Simulation summary

PBE predicts that HgGeNAs (P3m1, trigonal) (at the lattice parameters of HgSiNAs) has an average nearest-neighbor distance of 2.095 Å and an average Ge-site bond length (first coordination sphere) of 1.816 Å.
PBEsol gives Eu2MgO3 (Immm, orthorhombic) (-2.4% (010) biaxial strain, out-of-plane dimension fixed) an average nearest-neighbor distance of 2.232 Å, a minimum first-shell coordination distance d_min of Eu of 2.335 Å and a longest Eu–neighbour distance in the first coordination sphere of 2.480 Å.